Calculated properties

We ran rev-vdW-DF2 on the band of the bend of CH bonded to two C and Ir (mixed with the rock of CH2 bonded to two C; the 8th highest in wavenumber of 8 such; one mode per cell) at the reacting site after the step O-H* + Ir(EtCp)(cod) → O-Ir(cod)* + EtCpH (cod = 1,5-cyclooctadiene) on α-cristobalite SiO₂(101) with a single-silanol density of 4.9 nm⁻² (1.6 nm² supercell) (remark: such values missed their lab check in r2SCAN+rVV10; the product may have lower forms) and found that its ω_harm is 810 cm-1.
When the reaction O-H* + O-Mg(C5H5)* → (O)2Mg* + CpH (later ligand exchange; following O-H* + MgCp2 → O-Mg(C5H5)* + CpH; the grafted Mg is bonded to two O and one OH of the surface) on hydroxylated m-HfO₂(001) (7.6 bridging OH nm⁻²) (1.06 nm² surface cell) is calculated with r²SCAN+rVV10, the Hirshfeld partial charge of the reacting H at the TS is 0.07 e, the Hirshfeld partial charge of the reacting Mg at the TS is 0.44 e, the energy of the slab's highest occupied state with respect to vacuum after reaction and desorption of any gaseous byproduct is -6.25 eV, the position of the reacted slab's lowest empty electronic state relative to E_vac after release of any product gas is -2.14 eV and the reaction-induced change in the cell's outward surface dipole, with any gaseous byproduct removed, relative to the surface before the step is 0.61 e Å.